PBEsol+DMFT predicts that monoclinic Mn2Ag2AsS6 (space group C2/c, monoclinic) (remark: doubtful: the cells may differ in a second way, such as a distortion that only some of them made, so their differences needn't come from the stated change) has a maximum long-time d-shell magnetic moment in the paramagnetic phase of 2.448 Bohr magnetons and a maximum short-time (τ = 0) d-shell moment of 2.826 Bohr magnetons.
PET-OMat-S (machine-learned potential) gives trigonal Al3Cu3SeS5 (space group P31m, trigonal) a K_0 of 86 GPa.
DFT (r2SCAN) gives tetragonal Nb5W4Co (space group P4/mmm, tetragonal) (remark: not the ground state; doubtful) a density of electronic states g(E) within roughly 0.2 eV on either side of the Fermi level of 0.716 states/eV per atom.
r2SCAN+rVV10 predicts that monoclinic Y2CrMoCSi2 (space group Cm, monoclinic) has a density of electronic states g(E) within roughly 0.2 eV on either side of the Fermi level of 0.303 states/eV per atom.
Stillinger-Weber (force field) gives rhombohedral HgZn6S7 (space group R3m, rhombohedral) an isotropic shear modulus μ (Hill approximation) of 22.01 GPa, a Young's modulus (Voigt–Reuss–Hill average) of 60.26 GPa, a C11 of 102.8 GPa, a C12 of 58.15 GPa, a C13 of 62.78 GPa and a C33 of 119.2 GPa.
DFT (PBEsol) predicts that a 2D slab of ordered Sb2S1.5Se1.5 (+2% in-plane biaxial strain) (remark: doubtful) has a valence band maximum below the vacuum level of 5.6 eV.
hybrid DFT (HSE06) predicts that monoclinic La4Co4AlGa (space group C2, monoclinic) (remark: doubtful: it relaxed to a cell whose proportions differ from the given one's by over 8%) has a density of electronic states g(E) within roughly 0.2 eV on either side of the Fermi level of 0.456 states/eV per atom.
PBEsol+SOC predicts that trigonal GeSi3C3Sn (space group P3m1, trigonal) (-1% uniaxial deformation along [0001]) has a density of electronic states g(E) within roughly 0.4 eV on either side of the Fermi level of 0.122 states/eV per atom.